First-principles data

compound; symmetry; method; average electron effective mass [m_0]
InGa3Se4; P3m1; LDA; 0.07